Compound & Symmetry & Case & Functional & Remark & Defect formation energy [eV] \\
\hline
Cr3WMo2C6 & P3m1 & neutral C vacancy (site 2 of 6), 48-atom cell, from the pure elements & r²SCAN+SOC & doubtful: it includes the strain energy of another functional's geometry & 2.15 \\
Rb4Au2O & C2/m & neutral Au vacancy, 35-atom cell, from the pure elements & MS-PBEl & doubtful: it includes the strain energy of another functional's geometry & 0.51 \\
monoclinic Mg$_{2}$Cd$_{4}$S$_{3}$Se$_{3}$ & P2/m & neutral vacancy on the Cd sublattice (site 2 of 3), 24 atoms per supercell, pure elements as reference & GGA-PBEsol & - & 2.50 \\
Hf3PdNiSi3 & Amm2 & neutral Hf vacancy (next to 6 Hf, 4 Ni and 5 Si), 48-atom cell, from the pure elements & r²SCAN+SOC & doubtful: it includes the strain energy of another functional's geometry & 3.87 \\
Zr2Ir3PtSi4 & P-4m2 & neutral Ir-on-Zr antisite, 40-atom cell, from the pure elements & GGA-PBEsol & - & 3.90 \\
trigonal CdHgZnS$_{3}$ & P3m1 & neutral Cu interstitial, 24 atoms per supercell, pure elements as reference & GGA-PBEsol & - & 1.47 \\
cubic RhAg$_{7}$ & Fm$\bar{3}$m & neutral vacancy on the Ag sublattice (next to 12 Ag), supercell size: 32 atoms, chemical potential limit: Ag-rich & GGA-PBEsol & - & 0.93 \\
PtPd$_{2}$Te$_{3}$Se$_{3}$ & - & neutral Pt antisite on the Te site in a sheet, 36 atoms per supercell, pure elements as reference & r²SCAN & - & 1.83 \\
hexagonal SrNiCuSi & P$\bar{6}$m2 & neutral Ni antisite on the Cu site, 32 atoms per supercell, pure elements as reference & HSE06 & doubtful: it includes the strain energy of another functional's geometry & -0.47 \\
rhombohedral ordered Cd$_{0.4}$Zn$_{0.6}$Te & R3m & neutral Cd antisite on the Te site (site 3 of 5), 40 atoms per supercell, pure elements as reference & SevenNet-l3i5+D3(BJ) (machine-learned potential) & - & 1.89 \\
MgZnHfO4 & Imma & neutral Zn-on-Mg antisite, 28-atom cell, from the pure elements & r²SCAN+D3(BJ) & - & 2.99 \\
monoclinic GaB$_{2}$As$_{2}$Sb & Cm & neutral vacancy on the As sublattice, 30 atoms per supercell, pure elements as reference & LDA & doubtful: it includes the strain energy of another functional's geometry & 0.75 \\
cubic Ba$_{2}$MgSbO$_{6}$ & Fm$\bar{3}$m & neutral N interstitial, 30 atoms per supercell, pure elements as reference & mBEEF & doubtful: it includes the strain energy of another functional's geometry & 1.14 \\
tetragonal Zr$_{4}$NiCu & P4/mcc & neutral vacancy on the Zr sublattice, 24 atoms per supercell, pure elements as reference & LDA & doubtful: it includes the strain energy of another functional's geometry & 3.11 \\
Re4Al11 & P-1 & neutral Re-on-Al antisite (site 5 of 6), 30-atom cell, Re-rich & HSE06 & doubtful: it includes the strain energy of another functional's geometry & 1.27 \\
tetragonal Y$_{2}$HfPt$_{3}$Si$_{4}$ & P$\bar{4}$m2 & neutral vacancy on the Pt sublattice (8-fold site), 30 atoms per supercell, pure elements as reference & r²SCAN+SOC & doubtful: it includes the strain energy of another functional's geometry & 3.42 \\